Within r²SCAN, an In atom (bonded to 6 O; 3.60 Å from the defect) at an O vacancy holding two H (charge 0; as two H on metals; the missing O was bonded to 3 In and 1 Ga; nearest metals Ga at 1.9 Å, In at 2.3 Å, In at 2.4 Å, In at 2.8 Å and In at 3.6 Å) in a-InGaZnO4 at a low density of 5.53 g/cm³ (remark: such values missed their lab check, which had only other elements; a learned potential made the glass; includes a lasting rearrangement of the glass; the sign means little, as η is near 1) is found to have a ¹¹⁵In quadrupolar coupling constant C_Q of 217 MHz and an asymmetry parameter η of the electric field gradient tensor of 0.99.